At the PBEsol level, AgSnCl3 (silver tin chloride) (R-3) shows an electron effective mass of 0.61 m_e.
According to rVV10, Li2H8AsPC2O6 (P21) has an electron effective mass of 0.64 m_e.
At the PBEsol level, Sc4N2O3 (C2/m) shows an electron effective mass of 1.30 m_e.
According to mBJ, LaInZnSe3 (lanthanum indium zinc selenide) (P2_1/m) has an electron effective mass of 0.58 m_e.
According to r²SCAN, MgZn3S2Se2 (Pmm2) has an electron effective mass of 0.18 m_e.
At the PBEsol level, MgZn4Se4Te (Imm2) shows an electron effective mass of 0.10 m_e.
According to r²SCAN, Cs4BiSbO5 (Cm) (remark: doubtful: two programs disagree under PBEsol) has an electron effective mass of 1.36 m_e.
According to HISS, Sc2GaAlN4 (scandium gallium aluminum nitride) (C2/m) (remark: doubtful) has an electron effective mass of 0.43 m_e.
According to r²SCAN, CsGaO2 (C2/m) (remark: doubtful) has an electron effective mass of 0.31 m_e.
According to mBJ, Lu4Te3S2O2 (C2) (remark: doubtful) has an electron effective mass of 0.26 m_e.
At the r2SCAN+D3(BJ)-ATM level, WMo3Se4Te4 (Cm) (remark: doubtful) shows an electron effective mass of 0.61 m_e.
According to r2SCAN+rVV10, a 2D slab of InPbClI2 (Cmcm) (2 monolayers) has an electron effective mass of 0.55 m_e.
According to mTASK, a 2D slab of Hf3ZrS2Se6 (Pm) (1 ML) (remark: doubtful) has an electron effective mass of 0.44 m_e.
According to r2SCAN+D3(BJ)-ATM, BiAlTe3 (bismuth aluminum telluride) (P2_1/m) has an electron effective mass of 0.23 m_e.
At the mBJ level, FrCsKNbO4 (I-4) shows an electron effective mass of 0.63 m_e.
At the r²SCAN level, SrSe3 (strontium selenide) (P-42_1m) shows an electron effective mass of 0.63 m_e.